Formula	Symmetry	Case	Functional	Computed energy gap [eV]
Nb3VSe4Te4	P3m1	+2% isotropic strain within the (10-10) plane	PBE+D3(BJ)	0.00